* WC2 in R-3m: r2SCAN ρ 12.57 g/cm³, mean distance to the closest neighbouring atom 1.851 Å, lattice parameter a 2.755 Å, lattice constant c 25.06 Å, mean C-site bond distance (CN = 3) 1.725 Å
* Ti5SiMo2Ru4 in I4/mmm: r2SCAN ρ 8.271 g/cm³, mean distance to the closest neighbouring atom 2.640 Å, lattice parameter a 4.306 Å, lattice constant c 18.70 Å, average distance from Ti to its 8 nearest neighbors 2.666 Å, average distance from Si to its 8 nearest neighbors 2.620 Å
* Fe2Mn2YLaP4 in C222: r2SCAN ρ 6.375 g/cm³, mean distance to the closest neighbouring atom 2.374 Å, lattice parameter a 5.479 Å, b-axis length 9.940 Å, lattice constant c 5.483 Å, mean Fe-site bond distance (CN = 4) 2.196 Å
* PbSn2SiO8 in Cmmm: r2SCAN ρ 7.347 g/cm³, mean distance to the closest neighbouring atom 1.922 Å, lattice parameter a 6.551 Å, b-axis length 6.602 Å, lattice constant c 6.278 Å, mean Pb-site bond distance (CN = 6) 2.149 Å
* Al4AuRhY2 in Amm2: r2SCAN ρ 6.339 g/cm³, mean distance to the closest neighbouring atom 2.654 Å, lattice parameter a 6.974 Å, b-axis length 4.248 Å, lattice constant c 10.36 Å, mean Au-site bond distance (CN = 9) 2.765 Å
* InPt2Sc in Cmcm: r2SCAN ρ 13.07 g/cm³, mean distance to the closest neighbouring atom 2.797 Å, lattice parameter a 5.890 Å, b-axis length 10.01 Å, lattice constant c 4.741 Å, mean Sc-site bond distance (CN = 12) 2.928 Å
* Ca4Ba2SeS5 in C2/m: r2SCAN ρ 3.435 g/cm³, mean distance to the closest neighbouring atom 2.875 Å, lattice parameter a 7.405 Å, b-axis length 12.74 Å, lattice constant c 7.403 Å, lattice parameter β (conventional cell) 111.1 °
* Pt8NiAg in P2/m: PBEsol ρ 19.43 g/cm³, mean distance to the closest neighbouring atom 2.705 Å, lattice parameter a 4.754 Å, b-axis length 2.739 Å, lattice constant c 11.44 Å, lattice parameter β (conventional cell) 97.47 °
* BaY in Pmmn: PBEsol ρ 4.826 g/cm³, mean distance to the closest neighbouring atom 3.741 Å, lattice parameter a 3.800 Å, b-axis length 6.040 Å, lattice constant c 6.784 Å, mean Y-site bond distance (CN = 12) 3.794 Å
* ordered Rb0.5Li0.5Br in R-3m: r2SCAN ρ 3.501 g/cm³, mean distance to the closest neighbouring atom 3.004 Å, lattice parameter a 4.293 Å, lattice constant c 22.49 Å, mean Li-site bond distance (CN = 6) 2.884 Å
* LiScSeTe in R3m: r2SCAN ρ 4.613 g/cm³, mean distance to the closest neighbouring atom 2.795 Å, lattice parameter a 4.003 Å, lattice constant c 20.12 Å, mean Li-site bond distance (CN = 6) 2.890 Å
* CaMg3 in Fm-3m: PBEsol ρ 1.843 g/cm³, mean distance to the closest neighbouring atom 3.210 Å, lattice parameter a 7.412 Å, mean Ca-site bond distance (CN = 8) 3.210 Å
* NaO in Immm: PBEsol ρ 2.467 g/cm³, mean distance to the closest neighbouring atom 1.930 Å, lattice parameter a 3.572 Å, b-axis length 4.846 Å, lattice constant c 6.064 Å, mean Na-site bond distance (CN = 6) 2.370 Å; vs experimental value: NaO (P-62m): density = 2.61 g/cm³
* Al5Ag in P1: PBEsol ρ 4.090 g/cm³, mean distance to the closest neighbouring atom 2.799 Å, lattice parameter a 2.859 Å, b-axis length 5.651 Å, lattice constant c 6.567 Å, mean Ag-site bond distance (CN = 12) 2.859 Å
* Ni2Co2Fe3Mn in C222: PBEsol (remark: doubtful) ρ 8.951 g/cm³, mean distance to the closest neighbouring atom 2.445 Å, lattice parameter a 4.902 Å, b-axis length 7.031 Å, lattice constant c 4.927 Å, average distance from Mn to its 12 nearest neighbors 2.471 Å
* RhTa3 in Pm-3n: r2SCAN ρ 15.76 g/cm³, mean distance to the closest neighbouring atom 2.648 Å, lattice parameter a 5.144 Å, mean Ta-site bond distance (CN = 14) 2.989 Å
* La2Cd in Cmcm: PBEsol ρ 7.017 g/cm³, mean distance to the closest neighbouring atom 3.305 Å, lattice parameter a 3.807 Å, b-axis length 17.26 Å, lattice constant c 5.620 Å, mean Cd-site bond distance (CN = 12) 3.497 Å
* TaRbF3 in Pm-3m, ε_biax = -1.5% in the (001) plane: r2SCAN ρ 6.801 g/cm³, mean distance to the closest neighbouring atom 2.312 Å, shortest F–neighbor distance in the first coordination shell 2.122 Å, distance from F to its farthest first-shell neighbor 2.192 Å, perpendicular strain ε⊥ along the (001) normal 1.752 %
* VBiSrBaO6 in R3: HSE06 ρ 6.411 g/cm³, mean distance to the closest neighbouring atom 2.059 Å, lattice parameter a 5.955 Å, lattice constant c 14.69 Å, mean V-site bond distance (CN = 6) 1.938 Å
* VRh2Pd in P4/mmm: r2SCAN ρ 11.00 g/cm³, mean distance to the closest neighbouring atom 2.672 Å, lattice parameter a 3.842 Å, lattice constant c 3.714 Å, mean Pd-site bond distance (CN = 12) 2.687 Å
* Mn2PrSiGe in Cmcm: PBEsol ρ 7.360 g/cm³, mean distance to the closest neighbouring atom 2.485 Å, lattice parameter a 5.537 Å, b-axis length 10.35 Å, lattice constant c 5.534 Å, average distance from Si to its 5 nearest neighbors 2.371 Å
* Sn7C in Cm: r2SCAN ρ 5.894 g/cm³, mean distance to the closest neighbouring atom 2.532 Å, lattice parameter a 16.11 Å, b-axis length 4.391 Å, lattice constant c 7.482 Å, lattice parameter β (conventional cell) 116.2 °
* GaRu2Ge in Fm-3m: r2SCAN ρ 10.61 g/cm³, mean distance to the closest neighbouring atom 2.597 Å, lattice parameter a 5.997 Å, mean Ru-site bond distance (CN = 8) 2.597 Å
* BiAlTe3 in P21/m: PBEsol ρ 6.626 g/cm³, mean distance to the closest neighbouring atom 2.869 Å, lattice parameter a 6.965 Å, b-axis length 4.152 Å, lattice constant c 10.88 Å, lattice parameter β (conventional cell) 99.85 °
* LiScO2 in R-3m: r2SCAN ρ 2.770 g/cm³, mean distance to the closest neighbouring atom 1.859 Å, lattice parameter a 3.203 Å, lattice constant c 16.98 Å, mean Li-site bond distance (CN = 2) 1.768 Å
* Ga3AlP4 in Amm2: r2SCAN ρ 3.675 g/cm³, mean distance to the closest neighbouring atom 2.363 Å, lattice parameter a 3.861 Å, b-axis length 7.721 Å, lattice constant c 10.91 Å, mean P-site bond distance (CN = 4) 2.364 Å
* LaSr2SbO6 in C2/m: HSE06 ρ 5.848 g/cm³, mean distance to the closest neighbouring atom 2.136 Å, lattice parameter a 10.20 Å, b-axis length 5.968 Å, lattice constant c 5.997 Å, lattice parameter β (conventional cell) 124.1 °; vs experimental value: LaSr2SbO6 (cubic, Fm-3m): density = 5.91 g/cm³
* MnCu2GeS2Te2 in Fmm2: r2SCAN ρ 5.184 g/cm³, mean distance to the closest neighbouring atom 2.388 Å, lattice parameter a 8.095 Å, b-axis length 8.122 Å, lattice constant c 11.19 Å, mean Mn-site bond distance (CN = 4) 2.588 Å
* fluorite-type In2Pt, +2.25% uniaxial deformation along [110]: r2SCAN ρ 10.66 g/cm³, mean distance to the closest neighbouring atom 2.766 Å, shortest In–neighbor distance in the first coordination shell 2.766 Å, distance from In to its farthest first-shell neighbor 2.795 Å, average transverse strain -0.776 %; vs experimental value: unstrained In2Pt (damiaoite, Fm-3m): density = 10.94 g/cm³ (given as specific gravity)
* PtPb2SeS2 in C2/c: PBEsol ρ 9.118 g/cm³, mean distance to the closest neighbouring atom 2.607 Å, lattice parameter a 6.716 Å, b-axis length 13.23 Å, lattice constant c 6.734 Å, lattice parameter β (conventional cell) 113.6 °
* HgCdBeTe3 in P3m1: PBEsol ρ 6.477 g/cm³, mean distance to the closest neighbouring atom 2.620 Å, lattice parameter a 4.384 Å, lattice constant c 10.86 Å, mean radius of the first coordination shell around the tellurium site 2.678 Å
* Al4Mo2Y in I4/mmm: r2SCAN ρ 5.361 g/cm³, mean distance to the closest neighbouring atom 2.666 Å, lattice parameter a 6.719 Å, lattice constant c 5.334 Å, mean Mo-site bond distance (CN = 10) 2.754 Å; vs experimental value: a = 6.748, c = 5.331 Å (YbMo2Al4 type)